Calculated properties

tetragonal TiMoAl6 in P4/mmm, tetragonal by SCAN => density of states within about 0.4 eV of the Fermi energy 0.286 states/eV per atom
Hf3Zr2S9Te, Bi substituting for S (site 3 of 9) in a sheet, 1 in 18 by DFT-r2SCAN (remark: doubtful) => E_vac − E_F 5.5 eV
CaSi2O5 in P-1, V substituting for Si (site 5 of 5), 1 in 8 by DFT-HSE06 => unit cell dimension a 6.553 angstrom, b lattice parameter 7.317 angstrom, unit-cell edge length c 7.643 angstrom, mean distance between the dopant and its 4 nearest neighbours 1.766 angstrom, relative change in mean atomic volume 1.939 %
In2GaTeSe2, neutral indium vacancy (site 1 of 4) in a sheet, supercell size: 36 atoms by DFT-HSE06 => theoretical width of the largest electronic gap close to E_F 1.530 eV, total spin magnetic moment of the cell 1 Bohr magnetons, highest spin moment of any atom 0.320 Bohr magnetons
Heusler NbCo2Al, cobalt-site copper, 12.5% Cu doping by DFT-r2SCAN => density of states within about 0.4 eV of the Fermi energy 0.294 states/eV per atom, spin polarisation near the Fermi level 16.88 %, total spin magnetic moment of the cell 7.613 Bohr magnetons, highest spin moment of any atom 1.333 Bohr magnetons
hexagonal ordered Na0.75Li0.25BC in P-6m2, hexagonal by PET-OMAD-S (machine-learned potential) => elastic constant C44 23.40 GPa, highest Gamma-point phonon wavenumber of the calculated cell 964.7 cm-1, Voigt-Reuss-Hill Poisson ratio ν_VRH 0.264
monoclinic ZrSnPtS6 in Cm, monoclinic, neutral tin vacancy, 36-atom simulation cell, with respect to the elemental phases by r2SCAN+rVV10 => E_form 4.2 eV
orthorhombic BaTeI(010) slab in Immm, orthorhombic, slab thickness = 16.2 Å by EV93 => electron affinity 3.1 eV
trigonal Mn2GeI6 in P-31m, trigonal, neutral manganese vacancy, supercell size: 27 atoms by DD-RSH-CAM (remark: not the ground state; doubtful: the step to a band edge, which was taken from another method's bands, may not hold here) => theoretical width of the largest electronic gap close to E_F 3.442 eV
ZrGe2O6 in P-31m by DFT-PBEsol (remark: doubtful) => CBM effective mass 0.82 mₑ
rhombohedral InAlO3(11-20) slab in R3c, rhombohedral, slab thickness = 10.3 Å by r2SCAN+D3(BJ)-ATM => electron affinity 4.3 eV
monoclinic Y3Cu9Al2 in C2/m, monoclinic by DFT (LDA) => density of states within about 0.4 eV of the Fermi energy 0.520 states/eV per atom
hexagonal Zr2NiZn3 in P63/mmc, hexagonal, zirconium-site tungsten, 1 of 12 replaced by SOGGA => density of states within about 0.4 eV of the Fermi energy 0.882 states/eV per atom
Ca3TlN in Pm-3m by DFT-HSE06 => density of states within about 0.4 eV of the Fermi energy 0.547 states/eV per atom
orthorhombic La3ZnO in Imma, orthorhombic, neutral interstitial carbon, 30-atom simulation cell, with respect to the elemental phases by MACE-MPA-0 (machine-learned potential) (remark: doubtful: the cell, or its vacuum, may be too small for this result) => E_form 0.0 eV
monoclinic ordered Cu2ZrTe2.5S0.5 in Cm, monoclinic by DFT-HSE06 => theoretical band-gap energy 0.7 eV
tetragonal LaTaO4(001) slab in I41/a, tetragonal, slab thickness = 5.7 Å by DFT-HSE06 => theoretical min. direct gap 5.994 eV
tetragonal TiTe in I41md, tetragonal, neutral titanium vacancy, 36-atom supercell, Te-rich conditions by DFT-HSE06 (remark: doubtful: it includes the strain energy of another functional's geometry) => E_form -0.1 eV
tetragonal ordered AlP0.2Sb0.8 in I-4, tetragonal, neutral aluminum vacancy (next to 1 P and 3 Sb), 40-atom simulation cell, with respect to the elemental phases by PET-OMat-S (machine-learned potential) => E_form 2.7 eV
monoclinic Sc2Ga3AlN6(100) slab in C2/m, monoclinic, slab thickness = 9.1 Å by MACE-MPA-0 (machine-learned potential) => specific surface energy 1.7 J m⁻²
hexagonal CoPt5(10-10) slab in P-62m, hexagonal, slab thickness = 12.3 Å by HISS => E_vac − E_F 4.9 eV
tetragonal AgHg2BSe4 in I-4, tetragonal, mercury-site gallium (site 1 of 2), 1 of 8 replaced by N12 (remark: doubtful: it includes the strain energy of another functional's geometry) => substitution energy E_sub -0.5 eV
triclinic ordered PtSn0.75Ge0.25Se in P1, triclinic by DFT (LDA) (remark: doubtful: it includes the strain energy of another functional's geometry) => enthalpy of mixing ΔH_mix from the Pca21 end members PtSnSe and PtGeSe 14.66 meV/atom
Ag3Cu4 in P1, neutral Ag-on-Cu antisite (next to 6 Ag and 5 Cu), 35-atom cell, Cu-rich by DFT-r2SCAN => E_form -0.1 eV